Q: What does transition-state theory on optB88-vdW//r²SCAN+rVV10 give for the reaction Hf(NEtMe)4 → HfC12H32N4(H)* (in which the surface's O-H bond parts, with what it took from the surface in brackets; Hf(NEtMe)4 = tetrakis(ethylmethylamido)hafnium) at a full inhibitor layer of (dimethylamino)trimethylsilane (bound by SiMe3(NMe2) + H* → SiC3H9* + C2H7N; 2.5 per nm²) on amorphous HfO2 film surface with an areal OH density of 6.7/nm² (1.19 nm² supercell, gas pressure 10 Pa) (remark: not checked against measurements; a product has no bond to the surface, and might desorb; an unconfirmed saddle; one patch of a glass that a learned potential made; with estimated vibrations)?
A: The base-10 logarithm of the reverse rate coefficient in s⁻¹ at 250 °C is 12.9.

Task: estimate the transition-state theory with Eckart tunneling on CCSD(T)//ωB97X-D3(BJ) result for the gas-phase reaction Al(CH3)3 + SiH(NH2)3 → AlH(CH3)2 + Si(CH3)(NH2)3 (second reactant: a molecular model of a hydride on nitride; surface modeled: silicon nitride) (remark: not checked against measurements; the pair has a much lower bound form, so the molecule may stay on the site instead; another of the model's groups binds in the highest saddle, which may lie too low).
Answer: base-10 logarithm of the limiting high-pressure rate constant k_∞ in cm³ molecule⁻¹ s⁻¹ at 100 °C -22.8, base-10 logarithm of the limiting high-pressure rate constant k_∞ in cm³ molecule⁻¹ s⁻¹ at 200 °C -21.4, base-10 logarithm of the limiting high-pressure rate constant k_∞ in cm³ molecule⁻¹ s⁻¹ at 300 °C -20.5 and base-10 logarithm of the limiting high-pressure rate constant k_∞ in cm³ molecule⁻¹ s⁻¹ at 400 °C -19.8

Task: estimate the r²SCAN result for heavily boron-doped ZnO (P63mc, 6.25% of the zinc replaced, 2.6×10²¹ dopant atoms/cm³) (without spin-orbit coupling, periodic arrangement of neutral dopant atoms, undoped bulk r2SCAN cell dimensions) (remark: the same calculation in HSE06 missed its lab check).
Answer: Drude effective mass in the c direction of the dopant-free host with the same number of electrons in rigid bands 0.570 m_e and optical mass tensor component normal to c for undoped host bands rigidly filled to the same electron density 0.592 m_e

Q: What does rev-vdW-DF2 give for dissociation of adsorbed BH2OC(CH3)(CHC(CH3)(O)) into adsorbed BHOC(CH3)(CHC(CH3)(O)) and an adsorbed H atom on the (110) surface of Mo (remark: this method missed its lab check)?
A: The activation barrier relative to the adsorbed reactant is 0.35 eV and the transition-state energy relative to the gas-phase reactant is -3.07 eV.

Task: estimate the harmonic transition-state theory on RPBE//rev-vdW-DF2 result for the elementary step CH3CH2I* → CH2CH2I* + H* on CH3-covered Ru(0001) with 5.9 preadsorbed CH3 per nm² (cell cross-section 1.02 nm^2) (remark: any barrier to entering the layer is left out; the saddle is mainly another motion than the bond's breaking; further bonds break past the saddle).
Answer: log10 of the probability of reaction per impinging gas molecule at 300 °C, provided the layer does not block it -11.5

Task: estimate the r²SCAN-D4/SMD//B3LYP-D4 result for the H3PO4-promoted aqueous hydrolysis of the Si-Si bond of SiH(SiH3)(OH)-SiH3 (Si cluster model) (plus 3 explicit H2O, etchant conc. 1 M, proceeding associatively) (remark: this method missed its lab check; the change with temperature is unreliable).
Answer: log₁₀(k_TST/s⁻¹) per bond (80 °C, [etchant] = 1 M) -3.8 and log₁₀(k_TST/s⁻¹) per bond (160 °C, [etchant] = 1 M) -2.7

Q: What does r²SCAN+rVV10 give for the reaction H* + H* → H2(g) (recombinative desorption) at neighbouring atoms of two dimers in one row (Si-H and Si-H) on otherwise clean Si(001)-2×1, with one C atom just under the site (2.36 nm² cell) (remark: a bare dimer is flat rather than buckled in some state)?
A: The ZPE correction to E_a is -0.15 eV.

Q: What does PBEsol ΔSCF on r²SCAN geometries give for a Ti atom (bonded to 6 N at 1.87 to 2.42 Å and 1 O at 2.10 Å; bonded to the added N; 0.3 Å outside the electrode's outer plane) at interstitial N (1.7 Å into the monoclinic HfO2(010) from the electrode's outer plane) in a stack of TiN(001)/m-HfO2(010)/TiN(001) (+3.7 O/nm²) (remark: atoms' shifts narrowly missed their lab check; one small model of the interface; includes a wider rearrangement of the stack)?
A: The Ti 2p3/2 core-electron binding energy (CEBE) from the Fermi level, with one-line calibration to experiment is 456.16 eV, the Ti 2p XPS peak shift on the binding-energy scale, measured from the mean position inside the defect-free electrode is 0.73 eV, the initial-state contribution to the Ti 2p core-level shift relative to the mean line position inside the electrode without the defect is 0.46 eV and the total minus initial-state Ti 2p core-level shift, both measured from the mean line inside the electrode in the defect-free model is 0.27 eV.

Task: estimate the HSE06 on r²SCAN geometries result for a Ga atom (bonded to 4 O; 3.30 Å from the defect) at an O vacancy holding two H (charge 0; as two H on metals; the missing O was bonded to 4 In; nearest metals In at 2.1 Å, In at 2.3 Å, In at 2.3 Å, In at 2.5 Å and Zn at 3.5 Å) in a-InGaZnO4 (low density, 5.53 g/cc) (remark: such values missed their lab check; a learned potential made the glass; the structure isn't a minimum in HSE06).
Answer: ⁷¹Ga C_Q 19.4 MHz

Q: What does r²SCAN give for Al substituting for Si at the coincidence interface of C54 TiSi2(001) with Ru(0001) (area per solute atom 0.79 nm², surface unit cell ratio 1:3, rotation angle 29.9°, Ru strain 2% and 1.4%, axis convention a < b < c) (remark: not checked against measurements; an idealized interface, with no sites tried inside the Ru)?
A: The min E_seg vs. substitutional solute in bulk TiSi2 (E_seg < 0: segregation favored) is -0.27 eV.

Task: estimate the r²SCAN+rVV10 result for the reaction MoOF3* + H2 → MoHF3(OH)* on model SiOCH surface (methylated a-SiO2, 2.8 Si-CH3 and 1.4 OH per nm²) bearing O-MoOF3* formed from O-H* and MoOF4 with release of HF (simulation cell cross-section 1.45 nm²) (remark: not checked against measurements; one patch of a glass that a learned potential made; the adsorbed and transition states count from slightly different forms of the surface; the reference surface relaxed to a lower form; the slab may have a lower form).
Answer: energy barrier with respect to the adsorbed state 2.11 eV

Q: What does HSE06 give for Nb on Mo's site beside N on S's site in free-standing monolayer 2H-MoS2 (remark: such sites, shapes and spins missed their lab check)?
A: The shortest Nb–N interatomic distance at charge 0 is 1.99 angstrom, the Nb Bader charge, charge state 0 is 1.84 e, the shortest N–Mo interatomic distance at charge 0 is 1.97 angstrom, the N Bader charge, charge state 0 is -1.18 e, the net magnetic moment from spin at q = -1 is 1 Bohr magnetons and the shortest Nb–N interatomic distance at charge -1 is 2.02 angstrom.

Q: What does PBE0-D3(BJ)//ωB97X-D3(BJ) give for the gas-phase ion-pair formation e⁻ + GeMe(OH)3 → GeMe(OH)2⁺ + OH⁻ + e⁻ (remark: not checked against measurements)?
A: The thermochemical onset at 0 K is 9.76 eV.

Q: What does ωB97M-V//ωB97X-D3(BJ) give for the gas-phase dissociative ionization e⁻ + CoMe(CO)3 → Co(CO)3 + CH3⁺ + 2 e⁻ (remark: not checked against measurements; the double hybrid and the other functionals disagree; a ground state's spin is unsure)?
A: The thermochemical onset at 0 K is 11.34 eV.

Q: What does a mean-field microkinetic model on rev-vdW-DF2 (worse than guessing on published processes) give for thermal ALD of Al3Ti on Al-terminated Al3Ti(110) using TiBr4, AlI3 and H2 in sequence (doses: 10 Pa for 2 s then 100 Pa for 10 s then 100 Pa for 10 s, with 5 s purges) (remark: this model missed its lab check; no growth of Al3Ti; that may be false, as this functional puts deposition too far uphill)?
A: The net areal density of Al atoms added per cycle at 100 °C is 0.00 atoms/nm², the net areal density of Ti atoms added per cycle at 100 °C is 0.00 atoms/nm², the net areal density of Al atoms added per cycle at 200 °C is -0.14 atoms/nm² and the net areal density of Ti atoms added per cycle at 200 °C is -0.048 atoms/nm².

Task: estimate the LDA result for perovskite SrTiO3:La,Al (1 La_Sr + 1 Al_Ti per 4 f.u.) (lowest arrangement found, (111) film at +2% biaxial strain, space group P1, pseudocubic axes a ≤ b ≤ c) (remark: the same calculation in PBEsol on the r2SCAN+rVV10 structure missed its lab check; for one orientation of the dopants).
Answer: clamped-ion permittivity ε_∞,a 5.67, bb component of the electronic dielectric tensor 5.78 and clamped-ion dielectric constant in the c direction 5.75